the reaction Al(acac)* → Al* + acac* on Al/Ru-terminated RuAl(110) (acac: acetylacetonate) was studied in rev-vdW-DF2 (remark: a much lower path may exist; DFT didn't follow the whole path), where its transition-state Al–O bond length for the bond being broken equals 2.69 Å, its imaginary frequency of the transition state (magnitude, rigid slab) equals 65 cm-1, its net charge on the adsorbate at the saddle point (Bader partitioning) equals -0.70 e and its ZPE difference between transition state and initial state equals -0.11 eV.